DFT results

When CaIrP (Pmc2₁, No. 26) is calculated with LDA, the near-Fermi-level density of states (DOS, window half-width ≈ 0.4 eV) is 0.561 states/eV per atom.
We ran r2SCAN on Ag2CrSe2F (Pmmn) (no spin) and found that its near-Fermi-level density of states (DOS, window half-width ≈ 0.4 eV) is 0.776 states/eV per atom and its energy relative to the FM-initialized state is 2139 meV per Cr atom.
When Zn₄InPbSi₂As₈ (Amm2, No. 38) (uniaxial strain ε = -1% along [010]) is calculated with GAM, the near-Fermi-level density of states (DOS, window half-width ≈ 0.4 eV) is 0.354 states/eV per atom, the E_strained − E_unstrained is 0.396 meV/atom and the applied uniaxial stress (σ > 0 for tension) is -0.528 GPa.
When ordered Mo₀.₅W₀.₅Pt₂Si₃ (Pm, No. 6) (biaxially strained by -3% in the (001) plane) is calculated with WC, the near-Fermi-level density of states (DOS, window half-width ≈ 0.4 eV) is 0.223 states/eV per atom.
We ran HSE06 on NbRu₄Al₃ (Cmmm, No. 65) and found that its near-Fermi-level density of states (DOS, window half-width ≈ 0.4 eV) is 0.275 states/eV per atom.
When Nb2CoIrNi8 (P-4m2) (+1.6% uniaxial strain along [100]) is calculated with r2SCAN, the near-Fermi-level density of states (DOS, window half-width ≈ 0.4 eV) is 0.751 states/eV per atom, the spin polarization near the Fermi level is -23.34 % and the maximum local spin moment is 1.834 μB.
When InSbS4 (P-1) is calculated with PBEsol, the near-Fermi-level density of states (DOS, window half-width ≈ 0.4 eV) is 0.293 states/eV per atom.
When InB7P6As2 (P3m1) (-0.8% biaxial strain in the (0001) plane) is calculated with SCAN, the near-Fermi-level density of states (DOS, window half-width ≈ 0.4 eV) is 0.101 states/eV per atom.